Computed values

r2SCAN predicts that O_i defect in amorphous In-Ga oxide, cation ratio In:Ga = 1:5 (peroxide configuration when the defect charge is 0, one O coordinated to Ga at 1.93 and 2.01 Å, the other to Ga at 1.94 and 2.18 Å, Fermi energy at the conduction band edge, relative to ½O2) (remark: a learned potential made the glass; not checked against measurements, and a related check on crystals missed; one site in one model) has a formation energy in charge state 0 of 0.91 eV and a formation energy in charge state -2 of -1.59 eV.
optB88-vdW//rev-vdW-DF2 predicts that hydrogen adatom on oxygen-precovered rhodium (111) (7.9 × 10¹⁴ O atoms/cm²) (A = 1.01 nm²) (remark: the same calculation in rev-vdW-DF2 missed its lab check on clean surfaces; the search may have missed a lower arrangement of the layer) has a formation energy with H2(g) as the reference state of -0.13 eV and a coverage-induced change in adsorption energy from the clean surface (positive if weaker) of 0.33 eV.
HSE06 gives near-interface oxygen vacancy in a-Al2O3/a-In3GaZn2O8 (a-In3GaZn2O8 side, 5.2 Å from interface 2, local coordination 2 In + 2 Zn, Fermi level at the valence band maximum of a-In3GaZn2O8, O2 molecule reference) (remark: one site in one model; not checked against measurements) a defect formation energy in charge state +1 of 1.55 eV and a defect formation energy in charge state 0 of 3.38 eV.
HSE06 gives an N vacancy near the SiO2/Si3N4 interface (a-Si3N4, 1.8 Å from interface 1, 3-Si-bonded site, E_F at a-Si3N4 VBM, chemical potential from the N2 molecule) (remark: one site in one model; not checked against measurements) a defect formation energy in charge state -1 of 6.70 eV.
r2SCAN gives a single N-for-O substitution in an amorphous oxide with cation composition In:Ga:Zn = 3:1:2 (for E_F at the conduction band minimum and ½N2 and ½O2 reservoirs, at the oxygen site formerly bound to indium at 2.08, 2.09 and 2.12 Å) (remark: a learned potential made the glass; not checked against measurements, and a related check on crystals missed; one site in one model; in a larger cell the conduction band may take its electrons) a formation energy in charge state -1 of 4.52 eV.
r2SCAN+rVV10//rev-vdW-DF2 predicts that adsorbed Ru(C2H5)(CO) on Ru(10-11) (remark: the same calculation in rev-vdW-DF2 missed its lab check) has a reaction energy to form it from solid ruthenium and gaseous CH4, H2O and H2 of 2.22 eV.
optB88-vdW//rev-vdW-DF2 gives the Al(CH3CH(CH2)CH3)F adspecies on (110)-oriented IrAl ending in a mixed Al/Ir layer (remark: the same calculation in rev-vdW-DF2 missed its lab check) a reaction energy to form it from solid aluminum and gaseous CH4, HF and H2 of -1.23 eV.
r2SCAN gives a single N-for-O substitution in an amorphous oxide with cation composition In:Ga:Zn = 5:1:6 (replacing O that was bonded to Zn at 1.91, 1.93, 1.94 and 1.98 Å, Fermi energy at the conduction band edge, with respect to ½N2 and ½O2) (remark: a learned potential made the glass; not checked against measurements, and a related check on crystals missed; a single hole may be bound too weakly; one site in one model) a formation energy in charge state 0 of 4.76 eV.